Calculated properties

When Al2SiSe (R-3m) is calculated with r2SCAN, the density is 3.624 g/cm³, the mean distance to the nearest neighbour is 2.605 Å, the lattice constant a is 3.667 Å, the lattice constant c is 19.01 Å and the mean distance from the Al site to its 6 nearest neighbours is 2.646 Å.
We ran PBEsol on RuCu5Pd3 (Imm2) and found that its density is 10.63 g/cm³, its mean distance to the nearest neighbour is 2.586 Å, its lattice constant a is 3.597 Å, its lattice constant b is 8.038 Å, its lattice constant c is 7.972 Å and its mean distance from the Ru site to its 12 nearest neighbours is 2.632 Å.
We ran r²SCAN+rVV10 on Zr2SnS4Te2 (Cm) and found that its density is 4.629 g/cm³, its mean distance to the nearest neighbour is 2.627 Å, its lattice constant a is 15.34 Å, its lattice constant b is 3.710 Å, its lattice constant c is 9.072 Å and its β of the conventional cell is 107.9 °.
We ran r²SCAN+rVV10 on Ta4TeS7 (R3m) and found that its density is 7.067 g/cm³, its mean distance to the nearest neighbour is 2.495 Å, its lattice constant a is 6.749 Å, its lattice constant c is 19.22 Å and its mean distance from the Ta site to its 6 nearest neighbours is 2.514 Å.
When CaZn2O3 (I-4m2) is calculated with r2SCAN, the density is 4.478 g/cm³, the mean distance to the nearest neighbour is 2.033 Å, the lattice constant a is 3.436 Å and the mean distance from the Ca site to its 4 nearest neighbours is 2.213 Å.
We ran r2SCAN on Rb2AgLaCl6 (Fm-3m) (+0.75% biaxial strain in the (110) plane) and found that its density is 3.218 g/cm³, its mean distance to the nearest neighbour is 2.927 Å, its shortest distance from Ag to its first shell of neighbours is 2.690 Å, its longest distance from Ag to its first shell of neighbours is 2.729 Å and its strain normal to the (110) plane is -0.951 %.
When Rb2NaTa3O9 (P-3m1) is calculated with PBEsol, the density is 7.605 g/cm³, the mean distance to the nearest neighbour is 2.164 Å, the lattice constant a is 5.663 Å, the lattice constant c is 6.924 Å and the mean distance from the Rb site to its 12 nearest neighbours is 2.837 Å.
We ran HSE06 on Li4YSc3Te8 (C2/m) and found that its density is 5.042 g/cm³, its mean distance to the nearest neighbour is 2.928 Å, its lattice constant a is 13.80 Å, its lattice constant b is 8.376 Å, its lattice constant c is 10.00 Å and its β of the conventional cell is 133.6 °.
When Ba2ZnSeO6 (Fm-3m) (-1.2% uniaxial strain along [001]) is calculated with r2SCAN, the density is 6.742 g/cm³, the mean distance to the nearest neighbour is 2.060 Å, the shortest distance from O to its first shell of neighbours is 1.835 Å, the longest distance from O to its first shell of neighbours is 1.846 Å and the mean transverse strain is 0.547 %.
When Sc5RhCu4 (P4/mmm) is calculated with r2SCAN, the density is 5.701 g/cm³, the mean distance to the nearest neighbour is 2.797 Å, the lattice constant a is 3.226 Å, the lattice constant c is 16.29 Å and the mean distance from the Cu site to its 8 nearest neighbours is 2.805 Å.
When Nb4ZnSnC2 (P-6m2) is calculated with r2SCAN, the density is 7.922 g/cm³, the mean distance to the nearest neighbour is 2.367 Å, the lattice constant a is 3.193 Å, the lattice constant c is 13.76 Å and the mean distance from the Nb site to its 3 nearest neighbours is 2.188 Å.
When NiMo (Pm-3m) is calculated with r2SCAN, the density is 9.764 g/cm³, the mean distance to the nearest neighbour is 2.575 Å, the lattice constant a is 2.974 Å and the mean distance from the Mo site to its 8 nearest neighbours is 2.575 Å.
When Mn2Ti3GaS8 (R-3m) is calculated with PBEsol (remark: not the ground state), the density is 3.786 g/cm³, the mean distance to the nearest neighbour is 2.342 Å, the lattice constant a is 6.954 Å, the lattice constant c is 18.21 Å and the mean distance from the Ti site to its 6 nearest neighbours is 2.440 Å.
When Cu3AsSe4 (P-43m) (-1% uniaxial strain along [001]) is calculated with r2SCAN, the density is 5.636 g/cm³, the mean distance to the nearest neighbour is 2.393 Å, the shortest distance from As to its first shell of neighbours is 2.481 Å, the longest distance from As to its first shell of neighbours is 2.481 Å and the mean transverse strain is 0.400 %. Experimentally, unstrained Cu3AsSe4 (I-42m) has a density of 5.61 g/cm³.
When CaAu2Al (P63/mmc) is calculated with r2SCAN, the density is 9.185 g/cm³, the mean distance to the nearest neighbour is 2.775 Å, the lattice constant a is 4.460 Å, the lattice constant c is 9.676 Å and the mean distance from the Au site to its 10 nearest neighbours is 2.919 Å.
When AlBiO3 (P-3m1) is calculated with r2SCAN, the density is 7.596 g/cm³, the mean distance to the nearest neighbour is 2.136 Å, the lattice constant a is 3.329 Å, the lattice constant c is 12.94 Å and the mean distance from the Al site to its 4 nearest neighbours is 1.966 Å. Measurements on AlBiO3 (perovskite, R3c) find a density of 8.201 g/cm³ (from unit-cell volume).